Computed values

Compound & Space group & Case & Method & Remark & Result \\
\hline
Mg2Cu3P & P63/mmc & (10-10) surface, 4.3 Å film & r2SCAN & doubtful & near-Fermi-level density of states (DOS, window half-width ≈ 0.2 eV) 0.160 states/eV per atom \\
tetragonal Ag2ClI & I-42d & - & optPBE-vdW & - & volume per atom 32.0 Å^3/atom \\
orthorhombic Cu3InO2 & Ibam & neutral Cu_In, 36-atom cell, from the pure elements & PBEsol & - & E_form 0.61 eV \\
monoclinic Zn2Cu7Ca3 & C2/m & neutral Vac_Cu (6-fold site), 36-atom cell & r2SCAN & - & mean radial displacement of the defect's first coordination shell (positive outward) 0.066 Å; maximum host-atom displacement 0.084 Å \\
monoclinic YClBr2 & C2/m & Te_Br, 1 in 16 & rVV10 & - & total spin magnetic moment of the cell 1 μB; maximum spin magnetic moment on a single atom 0.580 μB \\
In2GaAlSe6 & C2/c & (001) surface, 10.5 Å film & HISS & - & ionization energy 6.89 eV \\
fergusonite LuNbO4 & C2/c & Fe substituting for Nb, 1 in 4 & PBEsol & - & total spin magnetic moment of the cell 3 μB; maximum spin magnetic moment on a single atom 2.067 μB \\
tetragonal CrMoV2 & P4/mmm & - & PBEsol & - & near-Fermi-level density of states (DOS, window half-width ≈ 0.4 eV) 0.878 states/eV per atom \\
tetragonal IrRb3O4 & I4/mmm & Cl_O, 25% Cl & PBEsol & - & near-Fermi-level density of states (DOS, window half-width ≈ 0.4 eV) 0.220 states/eV per atom; near-EF spin polarization -17.56 %; total spin magnetic moment of the cell 1 μB; maximum spin magnetic moment on a single atom 0.382 μB \\
orthorhombic Fe5As & Cmmm & - & r2SCAN+SOC & - & calculated VBM–CBM gap 0.00 eV \\
monoclinic ZnCd2MgTeS3 & Cm & - & PET-OMAD-S (machine-learned potential) & - & polycrystalline transverse sound velocity 2.014 km s⁻¹; Debye temperature from elastic constants 231.1 K \\
MoSi2C3 & P63mc & - & PBEsol+DMFT & - & maximum dynamically screened moment of a d shell in the paramagnetic state 0.162 μB; max. d-shell μ_inst 1.750 μB \\
orthorhombic Au3Pd3V2 & Fmmm & - & r2SCAN & doubtful: the cell and its end members may not have kept one structure & energy of mixing ΔE_mix (reference states: VPd3 and VAu3, both in space group Pm-3m) -47.12 meV per atom \\
Sc3Co2Zn & P4/mmm & - & r2SCAN & - & volume per atom 16.1 Å^3/atom \\
K2W2O7 & P21/c & (010) surface, 13.7 Å film & HSE06 & - & calculated VBM–CBM gap 3.75 eV \\
trigonal SnVGe & P3_212 & - & LDA & - & net spin moment 0.00 μB per atom \\